Computed values

## ScTi$_2$Ni$_2$ [P4/mbm]
r²SCAN results
log moment slope with log volume: 3.01
hydrostatic bulk modulus: 129 GPa

## Ni [I4/mmm]
r²SCAN results
log moment slope with log volume: 0.73
hydrostatic bulk modulus: 213 GPa
experiment: Ni (Fm-3m): bulk modulus 186 GPa (isothermal)

## Ni$_3$Pt$_7$ [C2/m]
r²SCAN results
log moment slope with log volume: 0.86
hydrostatic bulk modulus: 233 GPa

## ZrMnGa$_5$ [P4/mmm]
r²SCAN results
log moment slope with log volume: 1.60
hydrostatic bulk modulus: 95.6 GPa

## Sr$_3$Fe$_2$HfO$_9$ [P$\bar{3}$m1]
r²SCAN+U results
log moment slope with log volume: 0.31
hydrostatic bulk modulus: 162 GPa

## NiPt$_3$ [C2/m]
r²SCAN results
log moment slope with log volume: 0.57
hydrostatic bulk modulus: 242 GPa

## LiTiO$_2$ [P$\bar{1}$]
r²SCAN+U results
log moment slope with log volume: 0.38
hydrostatic bulk modulus: 113 GPa

## Sc$_4$FeAg$_3$ [P4/mmm]
r²SCAN results
log moment slope with log volume: 1.56
hydrostatic bulk modulus: 82.6 GPa

## HfCoGe [Pnma]
r²SCAN results
log moment slope with log volume: 3.11
hydrostatic bulk modulus: 159 GPa

## Sc2MgIn [Cmcm]
r²SCAN results
log moment slope with log volume: 0.92
hydrostatic bulk modulus: 63.2 GPa

## Ba$_3$Sr$_4$In$_4$ [Immm]
r²SCAN results
log moment slope with log volume: 1.34
hydrostatic bulk modulus: 19.9 GPa

## Sr$_2$Ni$_9$Ga [Cmmm]
r²SCAN results
log moment slope with log volume: 1.29
hydrostatic bulk modulus: 122 GPa